compound & space group & theory & result & expt. \\
\hline
InAl$_{2}$GaAs$_{3}$Sb & Cm & GGA-PBEsol & mass per unit volume 4.749 g/cm^3; mean distance to the closest neighbouring atom 2.500 Å; unit cell dimension a 13.82 Å; lattice constant b 4.170 Å; cell length c 7.206 Å; β (conventional cell) 99.79 deg & - \\
MoTiSr$_3$O$_8$ & No. 160 & GGA-PBEsol & mass per unit volume 4.627 g/cm^3; mean distance to the closest neighbouring atom 1.928 Å; unit cell dimension a 5.746 Å; cell length c 20.13 Å; average bond length from Sr to its 4 closest atoms 2.515 Å & - \\
Cs2Na2SiO4 & P-1 & GGA-PBE & mass per unit volume 3.910 g/cm^3; mean distance to the closest neighbouring atom 2.088 Å; unit cell dimension a 6.134 Å; lattice constant b 6.372 Å; cell length c 9.193 Å; average bond length from Na to its 4 closest atoms 2.326 Å & - \\
Zn$_{6}$SeS$_{2}$Te$_{3}$ & P31m & GGA-PBE & mass per unit volume 5.024 g/cm^3; mean distance to the closest neighbouring atom 2.461 Å; unit cell dimension a 7.177 Å; cell length c 6.804 Å; average bond length from Se to its 4 closest atoms 2.549 Å; average bond length from S to its 4 closest atoms 2.428 Å & - \\
ZnHgS$_{2}$ & P$\bar{4}$m2 & GGA-PBEsol & mass per unit volume 6.187 g/cm^3; mean distance to the closest neighbouring atom 2.387 Å; average bond length from Hg to its 4 closest atoms 2.534 Å; average bond length from Zn to its 4 closest atoms 2.338 Å & - \\
AlInB6N8 & Cm & GGA-PBEsol & mass per unit volume 4.081 g/cm^3; mean distance to the closest neighbouring atom 1.550 Å; unit cell dimension a 9.011 Å; lattice constant b 5.270 Å; cell length c 5.503 Å; β (conventional cell) 97.06 deg & - \\
InAlO3 & R3 & GGA-PBEsol & mass per unit volume 5.811 g/cm^3; mean distance to the closest neighbouring atom 1.956 Å; unit cell dimension a 5.251 Å; cell length c 13.63 Å; average bond length from In to its 3 closest atoms 2.110 Å & - \\
KRbWCl$_{6}$ & F$\bar{4}$3m & r²SCAN & mass per unit volume 3.606 g/cm^3; mean distance to the closest neighbouring atom 2.620 Å; unit cell dimension a 9.865 Å; average bond length from Rb to its 12 closest atoms 3.489 Å; average bond length from K to its 12 closest atoms 3.489 Å & - \\
Sc$_{3}$Al$_{2}$InN$_{6}$ & Cm & GGA-PBEsol & mass per unit volume 5.107 g/cm^3; mean distance to the closest neighbouring atom 2.130 Å; unit cell dimension a 13.52 Å; lattice constant b 3.092 Å; cell length c 6.206 Å; β (conventional cell) 103.6 deg & - \\
Rb$_{2}$SnClI$_{5}$ & I4mm & GGA-PBEsol & mass per unit volume 4.381 g/cm^3; mean distance to the closest neighbouring atom 3.015 Å; unit cell dimension a 8.117 Å; cell length c 11.04 Å; average bond length from Rb to its 12 closest atoms 4.009 Å & - \\
Ba$_{3}$Al$_{3}$SiGe$_{2}$ & R32 & r²SCAN & mass per unit volume 4.359 g/cm^3; mean distance to the closest neighbouring atom 2.860 Å; unit cell dimension a 7.507 Å; cell length c 15.61 Å; average bond length from Ge to its 3 closest atoms 2.514 Å; average bond length from Si to its 3 closest atoms 2.479 Å & - \\
Cs2CrFeCl6 & C2/m & GGA-PBEsol & mass per unit volume 3.766 g/cm^3; mean distance to the closest neighbouring atom 2.649 Å; unit cell dimension a 12.40 Å; lattice constant b 7.190 Å; cell length c 5.798 Å; β (conventional cell) 90.20 deg & - \\
Ir$_{3}$Te$_{5}$Se & Cm & r²SCAN & mass per unit volume 10.18 g/cm^3; mean distance to the closest neighbouring atom 2.605 Å; unit cell dimension a 19.81 Å; lattice constant b 3.987 Å; cell length c 5.346 Å; β (conventional cell) 91.39 deg & - \\
Au$_{6}$CdZrS$_{6}$ & R3 & GGA-PBEsol & mass per unit volume 8.025 g/cm^3; mean distance to the closest neighbouring atom 2.370 Å; unit cell dimension a 7.778 Å; cell length c 18.70 Å; average bond length from S to its 3 closest atoms 2.426 Å & - \\
In5GaPAs5 & Cm & GGA-PBE & mass per unit volume 5.174 g/cm^3; mean distance to the closest neighbouring atom 2.587 Å; unit cell dimension a 14.24 Å; lattice constant b 4.297 Å; cell length c 12.17 Å; β (conventional cell) 115.3 deg & - \\
LiAg$_{3}$Be$_{4}$P$_{4}$ & I4mm & GGA-PBE & mass per unit volume 4.739 g/cm^3; mean distance to the closest neighbouring atom 2.350 Å; unit cell dimension a 5.206 Å; cell length c 12.69 Å; average bond length from Li to its 9 closest atoms 2.852 Å; average bond length from Ag to its 9 closest atoms 2.872 Å & - \\
beta-quartz germanium oxide & P6$_{2}$22 & GGA-PBE & mass per unit volume 3.441 g/cm^3; unit cell dimension a 5.426 Å; cell length c 5.941 Å & GeO2 (amorphous): density 3.65 g/cm³ (293 K) \\
Sn$_{2}$TiSiO$_{8}$ & Immm & GGA-PBE & mass per unit volume 5.583 g/cm^3; mean distance to the closest neighbouring atom 1.893 Å; unit cell dimension a 6.109 Å; lattice constant b 6.543 Å; cell length c 6.567 Å; average bond length from Si to its 6 closest atoms 1.845 Å & - \\
PbSi$_{3}$C$_{3}$Sn & Pm & r²SCAN & mass per unit volume 5.950 g/cm^3; mean distance to the closest neighbouring atom 2.007 Å; unit cell dimension a 5.763 Å; lattice constant b 3.227 Å; cell length c 13.47 Å; β (conventional cell) 96.05 deg & - \\
HfZr$_{3}$O$_{8}$ & P1 & GGA-PBE & mass per unit volume 6.723 g/cm^3; mean distance to the closest neighbouring atom 2.091 Å; unit cell dimension a 5.179 Å; lattice constant b 5.231 Å; cell length c 5.365 Å; average bond length from Hf to its 7 closest atoms 2.157 Å & - \\
Hf$_{3}$Zr$_{2}$SnO$_{2}$ & C2 & GGA-PBEsol & mass per unit volume 10.40 g/cm^3; mean distance to the closest neighbouring atom 2.219 Å; unit cell dimension a 9.728 Å; lattice constant b 5.546 Å; cell length c 5.156 Å; β (conventional cell) 94.27 deg & - \\
Sn$_{4}$Ge$_{8}$Se$_{3}$STe$_{8}$ & P3m1 & GGA-PBE & mass per unit volume 5.746 g/cm^3; mean distance to the closest neighbouring atom 2.826 Å; unit cell dimension a 8.452 Å; cell length c 10.96 Å; average bond length from Se to its 6 closest atoms 2.999 Å; average bond length from S to its 6 closest atoms 2.971 Å & - \\
CoNi$_{3}$O$_{6}$ & R3 & GGA-PBE & mass per unit volume 6.052 g/cm^3; mean distance to the closest neighbouring atom 1.913 Å; unit cell dimension a 4.874 Å; cell length c 13.24 Å; average bond length from Ni to its 6 closest atoms 1.966 Å; average bond length from Co to its 6 closest atoms 1.906 Å & - \\
ZrTi2Si3O12 & P1 & GGA-PBEsol & mass per unit volume 2.621 g/cm^3; mean distance to the closest neighbouring atom 1.682 Å; unit cell dimension a 5.417 Å; lattice constant b 5.855 Å; cell length c 9.267 Å; average bond length from Ti to its 4 closest atoms 1.805 Å & - \\